Calculated properties

1. Ti3NbFe (C2/m): r²SCAN shortest Ti–Fe distance 2.53 Å, shortest Ti–Nb distance 2.81 Å
2. TiCoZn (Cmcm): r²SCAN smallest zinc–zinc separation d_min 2.46 Å, shortest Co–Zn distance 2.49 Å, shortest Ti–Co distance 2.52 Å
3. TiMnCo (Imma): r²SCAN smallest cobalt–cobalt separation d_min 2.40 Å, shortest Mn–Co distance 2.41 Å, shortest Ti–Co distance 2.71 Å
4. BaB2H6 (R3m): r²SCAN+rVV10 shortest B–H distance 1.23 Å, shortest Ba–H distance 2.77 Å
5. Ni(SO4)2 (R3): r²SCAN+U shortest S–O distance 1.45 Å, shortest Ni–O distance 2.02 Å
6. Ta4BS5 (C2/m): r²SCAN shortest Ta–B distance 2.15 Å, shortest Ta–S distance 2.44 Å
7. AgZn7Ga4 (P-3m1): r²SCAN smallest zinc–zinc separation d_min 2.62 Å, shortest Zn–Ga distance 2.68 Å, shortest Ag–Zn distance 2.73 Å
8. K2Ag2MgBr6 (C2/m): r²SCAN+rVV10 shortest Ag–Br distance 2.56 Å, shortest Mg–Br distance 2.66 Å, shortest K–Br distance 3.23 Å
9. In2Sn5Bi2 (C2/m): r²SCAN+rVV10 shortest In–Sn distance 3.10 Å, shortest Sn–Bi distance 3.15 Å
10. Hf4FeGa3 (Pmm2): r²SCAN smallest gallium–gallium separation d_min 2.49 Å, shortest Fe–Ga distance 2.52 Å, shortest Hf–Fe distance 2.62 Å, shortest Hf–Ga distance 2.75 Å
11. CaZnBi2 (I4/mmm): r²SCAN+rVV10 shortest Zn–Bi distance 2.86 Å, smallest bismuth–bismuth separation d_min 3.16 Å, shortest Ca–Bi distance 3.33 Å
12. CrTiBr6 (C2/c): r²SCAN+U+rVV10 shortest Cr–Br distance 2.51 Å, shortest Ti–Br distance 2.57 Å
13. Ag3Zn2In (Pmmn): r²SCAN shortest Ag–Zn distance 2.76 Å, shortest Ag–In distance 2.87 Å
14. YSb3Se6 (P21/m): r²SCAN+rVV10 shortest Sb–Se distance 2.60 Å, shortest Y–Se distance 2.91 Å
15. CaSn2F6 (C2/c): r²SCAN shortest Sn–F distance 2.07 Å, shortest Ca–F distance 2.31 Å
16. Cs2PdICl6 (I4/mmm): r²SCAN+rVV10 shortest Pd–Cl distance 2.34 Å, shortest I–Cl distance 2.61 Å, shortest Cs–Cl distance 3.78 Å
17. ZrCu (Pnma): r²SCAN smallest copper–copper separation d_min 2.58 Å, shortest Zr–Cu distance 2.71 Å
18. Er2Au2In (P4/mbm): r²SCAN smallest gold–gold separation d_min 2.87 Å, shortest Er–Au distance 2.90 Å, shortest Au–In distance 3.09 Å
19. Li2YPuS4 (P2/m): r²SCAN shortest Li–S distance 2.73 Å, shortest Y–S distance 2.74 Å, shortest Pu–S distance 2.78 Å
20. Cr2Mn4Al3C3 (C2/c): r²SCAN shortest Cr–C distance 1.98 Å, shortest Mn–C distance 2.00 Å, shortest Mn–Al distance 2.69 Å
21. BaSn2O3 (Imma): r²SCAN shortest Sn–O distance 2.07 Å, shortest Ba–O distance 2.71 Å
22. Pd2PtCu (Cmcm): r²SCAN shortest Pd–Cu distance 2.66 Å, shortest Pd–Pt distance 2.68 Å
23. C24H32O5 (P1): r²SCAN+rVV10 shortest H–O distance 0.98 Å, shortest C–H distance 1.08 Å, shortest C–O distance 1.22 Å, smallest carbon–carbon separation d_min 1.38 Å
24. Ca2Au6Si (Fm-3m): r²SCAN shortest Au–Si distance 2.45 Å, shortest Ca–Au distance 3.19 Å